r2SCAN's bands fitted to HSE06's (with spin-orbit coupling) gives tetragonal La2ZnO4 [P4_2/ncm] (temperature: 900, bands: hse06, carriers: electrons, doping: 19) an E_CBM − E_VBM of the bands used (HSE06+SOC) of 3.09 eV.

r2SCAN's bands fitted to HSE06's (with spin-orbit coupling) gives TlPt2Se3 [P-3m1] an E_CBM − E_VBM of the bands used (HSE06+SOC) of 0.50 eV.

r2SCAN's bands fitted to HSE06's (with spin-orbit coupling) gives tetragonal Cd4BeIn2Te8 [I-4m2] (temperature: 300, bands: hse06, carriers: electrons, doping: 19) an E_CBM − E_VBM of the bands used (HSE06+SOC) of 1.25 eV.

r2SCAN's bands fitted to HSE06's (with spin-orbit coupling) predicts that tetragonal NaZn2GaTe4 [I-42m] has an E_CBM − E_VBM of the bands used (HSE06+SOC) of 1.66 eV.

r2SCAN's bands fitted to HSE06's (with spin-orbit coupling) gives tetragonal Mg3Hg2Se5 [I-4m2] an E_CBM − E_VBM of the bands used (HSE06+SOC) of 1.35 eV.

r2SCAN's bands fitted to HSE06's (with spin-orbit coupling) predicts that tetragonal CsKTe [P4/nmm] has an E_CBM − E_VBM of the bands used (HSE06+SOC) of 2.71 eV.

r2SCAN's bands fitted to HSE06's (with spin-orbit coupling) predicts that stannite copper zinc germanium sulfide [I-42m] has an E_CBM − E_VBM of the bands used (HSE06+SOC) of 1.66 eV.

r2SCAN's bands fitted to HSE06's (with spin-orbit coupling) gives tetragonal TlLaTe4 [P4/nbm] an E_CBM − E_VBM of the bands used (HSE06+SOC) of 0.72 eV.